Crystal; Symmetry; System; Method; Remark; Result; experimental value
rock-salt YBi; -; (001) facet, 12.7-Å-thick slab; GGA-PBE; -; work function 4.00 eV; -
alpha-CdP2; -; neutral phosphorus-site vacancy (V_P) (site 1 of 2), 24-site supercell, μ_Cd at the Cd-rich limit; GGA-PBE; -; defect formation energy 1.83 eV; -
Na2SeO4; Fddd, orthorhombic; neutral selenium-site vacancy (V_Se), vs. pure elements, 28 atoms/cell; GGA-PBE; -; defect formation energy 10.58 eV; -
CdSiAs2; R3m; -; PET-OMat-S (machine-learned potential); -; energy of formation 0.04 eV per atom; CdSiAs2 (I-42d): formation enthalpy -74.5 kJ/mol
Cd5HgS3TeSe2; Pm; -; GGA-PBE; -; "density 5.454 g/cm³; mean distance to the nearest neighbour 2.616 Å; lattice constant a 7.522 Å; lattice constant b 4.352 Å; lattice constant c 10.64 Å; β of the conventional cell 90.19 °"; -
TaMoS2Se2; P3m1, trigonal; phosphorus-for-sulfur substitution (P_S) (next to 3 Mo), -1.5% (0001) epitaxial strain, dopant fraction 1/8; rev-vdW-DF2; doubtful; density of states within about 0.4 eV of the Fermi level 0.476 states/eV per atom; -
AgSbO3; Fd-3m; Mn substituting for Ag, 1 in 8; GGA-PBEsol; -; "lattice constant a 10.29 Å; mean distance from the doped site to its 6 nearest neighbours 2.394 Å; change in volume per atom -0.111 %"; -
In5Sb4Bi; R3m, rhombohedral; (11-20) facet, 4.6-Å-thick slab; GGA-PBEsol; -; "mean distance to the nearest neighbour 2.798 Å; distance between the film's outermost nuclei 3.218 Å; shortest distance between two atoms 2.785 Å"; -
PbCdTe2; R-3m, rhombohedral; neutral lead-site vacancy (V_Pb), vs. pure elements, 28 atoms/cell; r²SCAN; doubtful: it includes the strain energy of another functional's geometry; defect formation energy 1.53 eV; -
Y3NbO7; Cmcm, orthorhombic; -; GGA-PBE; -; hole mass (harmonic mean over directions) 2.051 m_e; -
HfCoGa; P-62m, hexagonal; -; LDA; doubtful: it includes the strain energy of another functional's geometry; energy of formation -0.63 eV per atom; -
Ru2GeSi; P21, monoclinic; (100) facet, 9.6-Å-thick slab; PBE0+D3(BJ); doubtful: the run may have ended in a false, metastable or unconverged electronic or spin state; work function 4.61 eV; -
Sb2S3; R-3m, rhombohedral; -; HSE06@PBE; -; theoretical smallest direct gap 0.558 eV; Sb2S3 (Pnma): smallest direct gap 1.72 eV (single crystal, optical absorption)
orthorhombic NiSi; Pnma, orthorhombic; -; vdW-DF-cx; -; density of states within about 0.2 eV of the Fermi level 0.239 states/eV per atom; -
Hf5Zr2N7; Immm; O substituting for N (site 3 of 4), 14.3% O; LDA; -; "lattice constant a 3.163 Å; lattice constant b 4.478 Å; lattice constant c 22.24 Å; mean distance from the doped site to its 6 nearest neighbours 2.274 Å; change in volume per atom -0.120 %"; -
TaWSe4; -; neutral selenium-site vacancy (V_Se) (next to 1 Ta and 2 W) in a sheet, vs. pure elements, 36 atoms/cell; r²SCAN; -; defect formation energy 3.06 eV; -
In3GaS6; R3, rhombohedral; neutral xenon interstitial (Xe_i), calculated in a cell of 30 atoms; HSE; doubtful: the cells may differ in a second way, such as a distortion that only some of them made, so their differences needn't come from the stated change; "theoretical widest gap near the Fermi level 1.366 eV; theoretical gap between filled and empty levels 1.366 eV"; -
WMoO6; P4cc; -; GGA-PBEsol; -; "lattice constant a 5.199 Å; lattice constant c 7.975 Å"; -
Hf2SiAs3; P-4m2, tetragonal; zirconium-for-hafnium substitution (Zr_Hf), 25% Zr doping; r²SCAN; -; "lattice constant a 3.650 Å; lattice constant c 8.196 Å; mean distance from the doped site to its 9 nearest neighbours 2.813 Å; change in volume per atom 0.828 %"; -
W3MoSSe7; P3m1; neutral W vacancy (site 2 of 3), 36-atom cell; r2SCAN+D3(BJ); -; "mean outward shift of the defect site's first shell of neighbours -0.002 Å; largest shift of a host atom 0.035 Å"; -
InGaSSe; R3m, rhombohedral; -; LDA; -; hole mass (harmonic mean over directions) 0.190 m_e; -
AgCrSe2; R3m, rhombohedral; -; PET-OMat-S (machine-learned potential); -; energy of formation -0.36 eV per atom; -
TaMoS4; Pmmn, orthorhombic; two-dimensional crystal, 2-layer stack; PBE+D3(BJ); -; "mean distance to the nearest neighbour 2.422 Å; height between the outermost atoms 9.127 Å; mean spacing of the layers 5.987 Å"; -
hcp Ag; -; (0001) facet, 14.5-Å-thick slab; GGA-PBE; -; work function 4.42 eV; Ag (phase not stated): work function 4.3 eV (average of many determinations)
graphite (C); P63/mmc, hexagonal; neutral hydrogen interstitial (H_i), calculated in a cell of 48 atoms; HSE; doubtful; net spin moment of the cell 1 μB; -
ScGaF6; R-3, rhombohedral; -; LDA; -; elastic Debye temperature 419.9 K; -
PbSiGe2; Pmm2; Sb substituting for Pb, 1 in 8; r²SCAN; -; density of states within about 0.4 eV of the Fermi level 0.138 states/eV per atom; -
W2S3Se; Pmn21; sheet, 2 layers; HSE03; -; theoretical band gap 1.64 eV; -
MoTe2; -; sheet; HSE; -; ionization potential 5.23 eV; -
Hg2SeTe; R3m, rhombohedral; -; GGA-PBEsol; -; "theoretical gap between filled and empty levels 0.000 eV; theoretical widest gap near the Fermi level 0.203 eV"; -
2H-WSe2; P63/mmc; neutral Se vacancy, 24-atom cell, Se-rich; r2SCAN+rVV10; doubtful: it includes the strain energy of another functional's geometry; defect formation energy 3.17 eV; -
HfRe2S3Se3; -; sheet; GGA-PBEsol; -; energy of formation -0.80 eV per atom; -